DFT results

Calculations on a neutral missing Mg atom (site 2 of 3) in Mg5Ni3O8 in R-3m (32 atoms/cell) with DD-r2SCANH (remark: doubtful: the moment doesn't fit the electron count, so bands are partly filled on this k-mesh) yield a calculated maximum gap around the Fermi energy of 4.256 eV, a calculated E_gap (HOMO-LUMO) of 0.000 eV, a total spin magnetic moment of the cell of 11.5 μB and a maximum spin magnetic moment on a single atom of 1.696 μB.

Calculations on CoCuRu in P-3m1 with HSE12 yield a calculated Eg of 0.00 eV.

Calculations on the GeHfN2O (010) surface in Cc (thickness t = 12.3 Å) with HSE03 yield an E_vac − E_VBM of 5.41 eV.

With PET-OMat-S (machine-learned potential), we obtain for Al at the Zn position in La2O6PtZn in C2/m (1 out of 4) a substitutional energy of -3.33 eV.

With HSE06, we obtain for H at the O position (site 1 of 2) in Al2MgO6Ti in R3 (1 out of 24) a calculated maximum gap around the Fermi energy of 3.108 eV, a calculated E_gap (HOMO-LUMO) of 2.134 eV, a total spin magnetic moment of the cell of 1 μB and a maximum spin magnetic moment on a single atom of 0.725 μB.

With PET-OMat-S (machine-learned potential), we obtain for Co4Fe4Ni4Pd3Pt in C2/m an E_form of -0.01 eV per atom.

With HSE06, we obtain for a slab model of the (110) surface of BaCd (around 9 angstroms thick, outermost barium swapped out for strontium) a workfunction of 2.83 eV.

With optB86b-vdW, we obtain for the Fe2Ga3 (0001) surface in P-3m1 (thickness t = 19.5 Å) a net magnetization of 0.80 μB per atom.

With PBEsol, we obtain for Ga2PdPtZr2 in P-6m2 a volume per atom of 16.7 Å^3/atom.

With PBEsol, we obtain for Ag7AuLa2Li6 in Pm an electronic DOS in a window of about ±0.4 eV centered on the Fermi energy of 0.432 states/eV per atom and an E_mix (ref. Li3LaAg4 and Li3LaAu4, both R-3m) of -11.87 meV atom⁻¹.

With HSE03+SOC, we obtain for the Mo3NbW (110) surface in I4mm (thickness t = 8.9 Å) a workfunction of 4.57 eV.

Calculations on AgHg2InS4 in Cm with PET-MAD-S 1.6+D3(BJ) (machine-learned potential) (remark: without LO-TO splitting) yield a highest-frequency Γ mode without LO–TO splitting of 317 cm^-1.

Calculations on MgNiSi in Pnma with MACE-MPA-0 (machine-learned potential) yield an E_form of -0.44 eV per atom.

With r2SCAN+D4, we obtain for In2Mg7 in P-31m a calculated Eg of 0.00 eV.

With HSE12, we obtain for a neutral Zr-on-Nb antisite (site 2 of 2) in N3Nb2Zr in R32 (48 atoms/cell) an electronic DOS in a window of about ±0.4 eV centered on the Fermi energy of 0.237 states/eV per atom.

Calculations on the HfRuSc4 (110) surface in P4/mmm (thickness t = 4.5 Å) with HSE06 yield an electronic DOS in a window of about ±0.2 eV centered on the Fermi energy of 1.036 states/eV per atom.

With r2SCAN+rVV10, we obtain for Ni3AgAl4 in Im-3m an electronic DOS in a window of about ±0.4 eV centered on the Fermi energy of 0.359 states/eV per atom and an E_mix (ref. NiAl and AgAl, both Pm-3m) of 59.97 meV atom⁻¹.

Calculations on Cu5PdPt in Cm with OFR2 yield an electronic DOS in a window of about ±0.4 eV centered on the Fermi energy of 0.369 states/eV per atom.

Calculations on the (100) surface of Tm2Ni2Al in Immm (4.1 Å film) with PBEsol yield a workfunction of 3.19 eV.

Calculations on a neutral Al-on-As antisite (site 2 of 3) in Al6As5P in Cm (36 atoms/cell) with PBEsol yield a calculated E_gap (HOMO-LUMO) of 0.000 eV.

With HSE06, we obtain for the Al2AuGaLa (100) surface in Imm2 (thickness t = 8.6 Å) an electronic DOS in a window of about ±0.2 eV centered on the Fermi energy of 0.437 states/eV per atom.

With MS1, we obtain for Hf4SSe3Te4 in Cm (remark: doubtful: it includes the strain energy of another functional's geometry) an E_form of -1.11 eV per atom.

Calculations on As at the Se position (next to 1 Cu and 3 Mn) in CuMnNaSe2 in Cm (1 out of 12) with PBEsol+DMFT yield a max. long-lived d moment (PM state) of 4.741 μB and a max. instantaneous d moment of 4.768 μB.

Calculations on a neutral missing Sr atom (next to 4 Ga and 12 Zn) in Ga3Sr3Zn8 in P-1 (28-atom cell, μi = μi(pure element)) with PBEsol yield an E_f of 2.21 eV.